According to HSE06, the (001) face of Sc-Zr-Co compound Sc3Zr2Co2 in C2/m (film 22.3 angstroms in thickness) has a DOS near EF (about ±0.2 eV) of 0.857 states/eV per atom.
At the rVV10 level, the Y-Ni-Zn compound Y3Ni2Zn in P4/mmm shows a DOS near EF (about ±0.2 eV) of 0.760 states/eV per atom.
According to r2SCAN+SOC, the (11-20) face of CuGeAsS in R3m (film 5.7 angstroms in thickness) has a DOS near EF (about ±0.2 eV) of 0.354 states/eV per atom.
According to mBEEF, the (10-11) face of Pt-Ag compound Pt7Ag6 in R-3m (film 13.5 angstroms in thickness) has a DOS near EF (about ±0.2 eV) of 0.541 states/eV per atom.
According to PBEsol, the (001) face of Mg-Y compound MgY2 in Cmcm (film 5.4 angstroms in thickness) has a DOS near EF (about ±0.2 eV) of 1.304 states/eV per atom.
At the N12 level, a (001) film of Hf-In compound HfIn2 (approx. thickness 13 Å, Al instead of the outermost In) shows a DOS near EF (about ±0.2 eV) of 0.418 states/eV per atom.
At the r2SCAN level, the (11-20) face of Rh-Co-Pt compound RhCoPt2 in R-3m (film 8.1 angstroms in thickness) shows a DOS near EF (about ±0.2 eV) of 1.068 states/eV per atom, a spin polarization near EF of -44.29 % and a max. atomic spin moment ms of 2.272 μB.
At the LDA level, the Mg-Ag-In compound Mg2Ag3In in P-3m1 shows a DOS near EF (about ±0.2 eV) of 0.235 states/eV per atom.